When Sr2OTe (space group P4/nmm) (at 2 GPa) is calculated with HSE06, the volume per atom is 26 Å³ per atom.
When NaBrF (space group I4/mmm, No. 139) is calculated with WC, the volume per atom is 19 Å³ per atom.